Simulation summary

DFT-LDA predicts that AlIn2PAs2 (I-4m2) has an incompressibility of 68 GPa.
MACE-MPA-0 (machine-learned potential) gives Ti3VO8 (Cm) an incompressibility of 157 GPa.
rigid-ion Morse (force field) gives GeSi3O8 (Immm) an incompressibility of 295 GPa.
MACE-MPA-0 (machine-learned potential) gives YMnBi2 (I4/mmm) an incompressibility of 57 GPa.
PET-OMat-S (machine-learned potential) predicts that YV3O6 (yttrium vanadium oxide) (R3) has an incompressibility of 173 GPa.
PBE+D3(BJ) gives SiSSe (P3m1) an incompressibility of 45 GPa.
SevenNet-l3i5 (machine-learned potential) predicts that intermetallic CoNiCuAl (I-4m2) has an incompressibility of 196 GPa.
DFT-LDA predicts that Hg3S2Se (I-4m2) (at the lattice parameters of Cd3S2Se) has an incompressibility of 68 GPa.
PET-OMAD-S (machine-learned potential) gives Sn2SbAuS5 (P3m1) an incompressibility of 28 GPa.
rigid-ion Morse (force field) gives CaZnO2 (calcium zinc oxide) (R-3m) an incompressibility of 141 GPa.
r2SCAN meta-GGA predicts that CrTaC2 (chromium tantalum carbide) (P4/mmm) has an incompressibility of 288 GPa.
rigid-ion Morse (force field) predicts that rock-salt CaO (Fm-3m) has an incompressibility of 120 GPa. In the lab, it shows a bulk modulus of 112 GPa (300 K, adiabatic).